Task: estimate the DFT-r2SCAN result for Ir₂Rh₂Fe (space group Immm).
Answer: average Bader volume per Fe atom 9.5 Å³, average Bader volume per Rh atom 13.5 Å³ and average Bader volume per Ir atom 15.9 Å³

Task: estimate the DFT-r2SCAN result for NH₄CsCl₂ (space group I4₁/amd).
Answer: average Bader volume per Cs atom 40.0 Å³, average Bader volume per N atom 16.0 Å³, average Bader volume per H atom 3.5 Å³ and average Bader volume per Cl atom 40.0 Å³